When rock-salt TiN (Fm-3m) is calculated with SCAN+rVV10, the density of states within about 0.2 eV of the Fermi energy is 0.402 states/eV per atom and the Fermi velocity averaged over the Fermi surface is 7.374 10⁵ m/s. When Ti$_4$Co$_3$Cu (Pmmm) is calculated with EAM (force field), the average volume per atom is 14.3 Å3/atom.